Crystal & Symmetry & Method & Result \\
\hline
Cu₂HfTe₂S & C2/m, monoclinic & r2SCAN meta-GGA & C44 18.6 GPa; C55 30.9 GPa; C66 19.5 GPa; C15 9.7 GPa; C25 7.3 GPa; C35 9.1 GPa \\
Y₂NiZnSi₂ & Pmm2, orthorhombic & r2SCAN meta-GGA & bandwidth of hyperbolic dispersion 0.00 eV; mean ε2 over 800–2500 nm (interband only, no Drude term) 29 \\